Computed values

Sn–Pb pair (neutral atoms, isolated), lowest electronic state found, the interaction energy over the bare nuclei's repulsion; scalar-relativistic r2SCAN (remark: not checked against measurements; lacks spin-orbit coupling, which matters here); screening function φ(1.2 Å) 0.00296; screening function φ(1.3 Å) 0.00206; screening function φ(1.4 Å) 0.00144; screening function φ(1.5 Å) 0.000995; screening function φ(1.6 Å) 0.000683; screening function φ(1.8 Å) 0.000301
Ne–Te pair (neutral atoms, isolated), lowest electronic state found, the interaction energy over the bare nuclei's repulsion; scalar-relativistic r2SCAN (remark: not checked against measurements); screening function φ(1.1 Å) 0.00816; screening function φ(1.2 Å) 0.00562; screening function φ(1.3 Å) 0.00391; screening function φ(1.4 Å) 0.00276; screening function φ(1.5 Å) 0.00198; screening function φ(1.6 Å) 0.00146